DFT results

Within r2SCAN with HSE06's shift, amorphous Ta87La13 oxide (remark: a learned potential made the glass) is found to have a theoretical Tauc gap of 4.73 eV and a refractive index at 633 nm of 2.067. Within r2SCAN with HSE06's shift, 77Nb2O5–23SiO2 glass (mol%) (remark: a learned potential made the glass) is found to have a theoretical Tauc gap of 4.19 eV. Zr0.39La0.24Al0.22Hf0.15O1.057N0.475 glass was studied in r2SCAN with HSE06's shift (remark: a learned potential made the glass), where its theoretical Tauc gap equals 3.66 eV and its refractive index at 633 nm equals 2.255. Within r2SCAN with HSE06's shift, Si0.61Al0.15Zr0.13B0.11O0.84N0.687 glass (remark: a learned potential made the glass) is found to have a theoretical Tauc gap of 3.79 eV and a refractive index at 633 nm of 1.880. 76.2SnO2–10.5In2O3–13.3WO3 glass (mol%) was studied in r2SCAN with HSE06's shift (remark: a learned potential made the glass), where its theoretical Tauc gap equals 2.90 eV and its refractive index at 633 nm equals 2.071. Within r2SCAN with HSE06's shift, 40.9HfO2–13.6Al2O3–26.1TiO2–19.3SiO2 glass (mol%) (remark: a learned potential made the glass) is found to have a theoretical Tauc gap of 4.31 eV and a refractive index at 633 nm of 1.980. Si0.7Mg0.3O1.016N0.456 glass was studied in r2SCAN with HSE06's shift (remark: a learned potential made the glass), where its theoretical Tauc gap equals 5.28 eV and its refractive index at 633 nm equals 1.703. 31.1HfO2–30ZrO2–27.8SiO2–11.1Ta2O5 glass (mol%) was studied in r2SCAN with HSE06's shift (remark: a learned potential made the glass), where its theoretical Tauc gap equals 5.14 eV and its refractive index at 633 nm equals 1.958. Al0.57Zr0.22Hf0.21O0.686N0.686 glass was studied in r2SCAN with HSE06's shift (remark: a learned potential made the glass), where its theoretical Tauc gap equals 3.58 eV and its refractive index at 633 nm equals 2.245. Within r2SCAN with HSE06's shift, 52.9HfO2–26.5La2O3–20.6Ta2O5 glass (mol%) (remark: a learned potential made the glass) is found to have a theoretical Tauc gap of 5.05 eV and a refractive index at 633 nm of 2.071. Within r2SCAN with HSE06's shift, Sb34Ge28Te38 glass (remark: a learned potential made the glass; this method failed a lab check: Tauc gap, between like materials) is found to have a theoretical Tauc gap of 0.307 eV. Within r2SCAN with HSE06's shift, Si₀.₆B₀.₄OxNy glass (N/(N+O) = 0.46) (remark: a learned potential made the glass) is found to have a theoretical Tauc gap of 5.02 eV and a refractive index at 633 nm of 1.676. amorphous Ta84Si16 oxide was studied in r2SCAN with HSE06's shift (remark: a learned potential made the glass), where its theoretical Tauc gap equals 4.80 eV and its refractive index at 633 nm equals 1.947. Within r2SCAN with HSE06's shift, amorphous Hf46Al44Ta10 oxide (remark: a learned potential made the glass) is found to have a theoretical Tauc gap of 5.25 eV and a refractive index at 633 nm of 1.933. Zr0.61La0.24Hf0.15O0.788N0.728 glass was studied in r2SCAN with HSE06's shift (remark: a learned potential made the glass), where its theoretical Tauc gap equals 3.06 eV and its refractive index at 633 nm equals 2.499. Within r2SCAN with HSE06's shift, amorphous In18Ge9Te66S7 (remark: a learned potential made the glass; this method failed a lab check: Tauc gap, between like materials) is found to have a theoretical Tauc gap of 0.683 eV.